DFT results

[r²SCAN (VASP, relaxed)] O hopping along Ga(for Si⁰)-Si²⁺-CH2(for O) at a Si(111)/SiO2 interface, model C (entry 45: Si-Si 2.42 Å, Si-O-Si 139°) with charge -1: energy change ΔE of the diffusion jump = 1.69 eV, migration barrier = 4.32 eV
[PET-MAD (a learned potential)] cesium jump from O-site NH via Si⁴⁺ to O, around site 116 (Si-O-Si bond angles 154° and 141°) in model A of the amorphous SiO2 network: energy change ΔE of the diffusion jump = 1.26 eV, migration barrier = 4.26 eV
[HSE06 (VASP, on relaxed structures, test path: True)] P hopping along O-Si⁴⁺-O in amorphous SiO2, model A (around 1: Si-O-Si 119° and 138°): energy change ΔE of the diffusion jump = 0.152 eV, migration barrier = 2.01 eV
[PET-MAD (a learned potential, repeats: 2x2x1)] O hopping along Si¹⁺-CH2(for O)-Si³⁺ at a Si(001)/SiO2 interface, model B (across 31: Si-O-Si 167°) at +7.0% strain: energy change ΔE of the diffusion jump = -0.461 eV, migration barrier = 2.80 eV
[PET-MAD (a learned potential)] As diffusion step along Si(0)–Si(II)–O at the model A (110) Si–SiO2 interface strained by +1.6% (entry 40, 2.33 Å Si–Si bond, 145° Si–O–Si angle, total charge +1): energy change ΔE of the diffusion jump = 0.926 eV, migration barrier = 1.98 eV
[r²SCAN (VASP, relaxed)] S hopping along Si⁰-Si²⁺-O at a Si(001)/SiO2 interface, model A (entry 15: Si-Si 2.34 Å, Si-O-Si 138°): energy change ΔE of the diffusion jump = 2.40 eV, migration barrier = 2.40 eV
[PET-MAD (a learned potential)] Li migration in the +1 charge state along O-Si⁴⁺-O at the Si(001)/SiO2 interface (model B, around site 30, Si-O-Si angles 153° and 157°): energy change ΔE of the diffusion jump = -0.214 eV, migration barrier = 0.31 eV
[hybrid DFT (HSE06)] B hopping along Sn(for Si⁰)-Ge(for Si³⁺)-O at a Si(110)/SiO2 interface, model A (entry 1: Si-Si 2.33 Å, Si-O-Si 125°) (remark: the structure didn't stay intact): energy change ΔE of the diffusion jump = -1.66 eV, migration barrier = 0.875 eV
[PET-MAD (a learned potential)] Ga hopping along O-Al(for Si⁴⁺)-O at a Si(110)/SiO2 interface, model C (around 9: Si-O-Si 133° and 155°): energy change ΔE of the diffusion jump = 3.03 eV, migration barrier = 3.85 eV
[PET-MAD (a learned potential)] boron diffusing along Si³⁺–O–Si⁴⁺ bridge 19 (bond angle 143°) in SiO2/Si(110) interface model A strained by -1.2%: energy change ΔE of the diffusion jump = 0.240 eV, migration barrier = 0.721 eV
[PET-MAD (a learned potential)] Ga hopping along Se(for Si⁰)-Si²⁺-O at a Si(001)/SiO2 interface, model B (entry 27: Si-Si 2.36 Å, Si-O-Si 143°): energy change ΔE of the diffusion jump = 1.37 eV, migration barrier = 1.59 eV
[PET-MAD (a learned potential)] Ge hopping along O-Si⁴⁺-O at a Si(001)/SiO2 interface, model A (around 18: Si-O-Si 144° and 154°) at +0.7% strain: energy change ΔE of the diffusion jump = 1.08 eV, migration barrier = 1.36 eV